DFT results

formula  space group  method  bulk modulus K [GPa]
Ag1 P3 Si2  Cm, #8  DFT-r2SCAN  94